Pb6S5Se (P2/m), neutral S vacancy (site 3 of 3), 24-atom cell, from the pure elements
functional: DFT-PBEsol
formation energy E$_{f}$: 2.20 eV